We ran DFT-PBEsol on the (001) surface of osbornite (titanium(III) nitride) (10.5 Å thick film) and found that its average DOS within approximately ±0.2 eV of the Fermi level is 0.412 states/eV per atom.
When a (001)-oriented PtNi2 surface (space group P2/m, No. 10) (12.5 Å thick film) is calculated with vdW-DF-cx, the average DOS within approximately ±0.2 eV of the Fermi level is 1.678 states/eV per atom, the spin polarization ratio near the Fermi energy is -66.30 % and the maximum atom-resolved spin moment is 0.790 μB.
We ran PBE+D3(BJ) on YCBr (space group C2/m, No. 12) and found that its average DOS within approximately ±0.2 eV of the Fermi level is 0.275 states/eV per atom.
We ran DFT-PBEsol on the (10-10) surface of alpha-Zr (space group P63/mmc) (13.8 Å film) and found that its average DOS within approximately ±0.2 eV of the Fermi level is 1.274 states/eV per atom.
When the (100) surface of ZrPtGe2 (space group Pmn21) (6.1 Å film) is calculated with DFT (LDA), the average DOS within approximately ±0.2 eV of the Fermi level is 0.476 states/eV per atom.
We ran PW91 on a thin (100)-oriented layer of SrAl4 (≈9 Å thick, Sr → La substitution at the outermost Sr sites) (remark: doubtful) and found that its average DOS within approximately ±0.2 eV of the Fermi level is 0.402 states/eV per atom.
When the (100) surface of Ni2GeSi (space group P21) (13.6 Å film) is calculated with DFT-PBE, the average DOS within approximately ±0.2 eV of the Fermi level is 0.375 states/eV per atom.
We ran revPBE on TiMoN2 (space group P-3m1, No. 164) (remark: doubtful) and found that its average DOS within approximately ±0.2 eV of the Fermi level is 0.273 states/eV per atom and its mean Fermi velocity ⟨vF⟩ is 3.442 10⁵ m/s.
When a (11-20)-oriented In2Bi surface (space group P-6m2, No. 187) (5.4 Å thick film) is calculated with DFT (LDA), the average DOS within approximately ±0.2 eV of the Fermi level is 0.456 states/eV per atom.
We ran DFT-PBE on a (100)-oriented FeB-type titanium monosilicide surface (space group Pnma, No. 62) (12.9 Å thick film) and found that its average DOS within approximately ±0.2 eV of the Fermi level is 0.524 states/eV per atom.
We ran RPBE+SOC on an isolated sheet of GeSe2 (germanium(IV) selenide) (space group P-3m1, No. 164) (N = 2 layers) and found that its average DOS within approximately ±0.2 eV of the Fermi level is 0.231 states/eV per atom.
We ran DFT-PBE on a (101)-oriented BaNi2P2 surface (space group I4/mmm, No. 139) (11.3 Å thick film) and found that its average DOS within approximately ±0.2 eV of the Fermi level is 0.680 states/eV per atom.
We ran DFT-PBE on MoSiC2 (space group R3m) and found that its average DOS within approximately ±0.2 eV of the Fermi level is 0.397 states/eV per atom and its mean Fermi velocity ⟨vF⟩ is 3.009 10⁵ m/s.
When a (10-10)-oriented NiAs-type chromium(II) telluride surface (10.7 Å thick film) is calculated with DFT-PBE, the average DOS within approximately ±0.2 eV of the Fermi level is 0.457 states/eV per atom, the spin polarization ratio near the Fermi energy is 59.17 % and the maximum atom-resolved spin moment is 3.468 μB.
When the (11-20) surface of Si3CGe2 (space group P3m1) (5.4 Å film) is calculated with DFT-PBE, the average DOS within approximately ±0.2 eV of the Fermi level is 0.402 states/eV per atom.
When In2NSb (space group R3m, No. 160) is calculated with DFT-PBEsol, the average DOS within approximately ±0.2 eV of the Fermi level is 0.362 states/eV per atom.